Computed values

We ran r²SCAN on Ca<sub>3</sub>Ga<sub>4</sub>Si<sub>2</sub> (space group C2/m, no. 12) and found that its minimum atomic pair distance r<sub>min</sub> is 2.392 angstrom.
We ran r²SCAN on In<sub>3</sub>AlN<sub>3</sub>P (space group Cm, no. 8) and found that its minimum atomic pair distance r<sub>min</sub> is 1.888 angstrom.
We ran r²SCAN on Ti2NbC (space group C2/m) and found that its minimum atomic pair distance r<sub>min</sub> is 2.083 angstrom.
When PdAu<sub>3</sub>In<sub>2</sub> (space group C2/m, no. 12) is calculated with GGA-PBEsol, the minimum atomic pair distance r<sub>min</sub> is 2.756 angstrom.